- m-zirconium oxide, F on the O site (F_O), charge 0, spin 1/2, on the O site with 3 Zr at a mean 2.09 Å, about C1 symmetry, nucleus: Zr with 7 O at 2.03 to 2.29 Å, 3.95 Å from the atom with the most spin: HSE (remark: not checked against measurements) quadrupole coupling eQVzz/h of ⁹¹Zr -27.6 MHz, field-gradient asymmetry η 0.37